Q: What does r²SCAN give for the Cu₂WO₄(001) surface (P1̄, #2) (top layer a half layer of Cu, then CuO)?
A: The unoccupied surface-state position below the conduction band edge is 0.20 eV and the average surface stress (f_xx + f_yy)/2 (positive in tension) is -1.6 N/m.

Q: What does r²SCAN give for the cristobalite-type boron arsenate(112) surface (top layer O, then 2 O, from the bulk band edges)?
A: The ionization potential (IP) is 10.20 eV.

Task: estimate the r²SCAN result for the BeAs₂(111̄) surface (C2/c, #15) (top layer Be₃As₃, then 4 As).
Answer: average surface stress (f_xx + f_yy)/2 (positive in tension) 0.3 N/m

Q: What does HSE give for a random substitutional alloy of IrAs₂.₂₅P₀.₇₅ (Im3̄, #204)?
A: The energy gap E_g from the VBM to the CB valley at k ≈ (0.28, 0, 0) is 0.81 eV and the band gap from the valence band maximum to the conduction band edge at H is 1.23 eV.